First-principles data

Calculations on a C dopant on a N site adjacent to a N vacancy in boron nitride in F-43m (charge -1, spin 1/2, about Cs symmetry, nucleus: B with 4 N at 1.55 to 1.57 Å, 4.5 Å from the atom with the most spin) with HSE (remark: in a test radical the isotropic part was over 25% off the all-electron value) yield a principal ¹¹B hyperfine coupling constant of smallest magnitude of 6.67 MHz, a middle ¹¹B hyperfine tensor eigenvalue (ordered by magnitude) of 6.75 MHz, a ¹¹B hyperfine tensor eigenvalue of largest magnitude of 9.26 MHz and a core contribution to A_iso(¹¹B) of 0.04 MHz.